- GaF3(01-12) slab at its fivefold-coordinated site, top Ga atom (originally bonded to 5 F) carrying 1 NMe3, 2.01 nm^2 surface supercell: r2SCAN+rVV10 QTAIM charge of the Ga atom 2.14 e, sum of the Bader charges of the ligands 0.25 e, outward displacement Δz of the gallium atom 0.48 Å, d_min(Ga–surface) 1.88 Å, number of bonds still linking the Ga atom to the surface 5